{"formula": "SnGeSeTe", "sg": "R3m", "case": "(11-20) surface, 4.2 Å film", "xc": "HSE06@PBE", "calculated minimum vertical band gap [eV]": 1.813}
{"formula": "Nb5B2As", "sg": "#69", "case": "neutral vacant niobium site (VNb) (14-fold site), 32-atom supercell", "xc": "r2SCAN", "average outward movement of the atoms coordinating the defect site [Å]": -0.033, "largest host-atom relaxation distance [Å]": 0.101}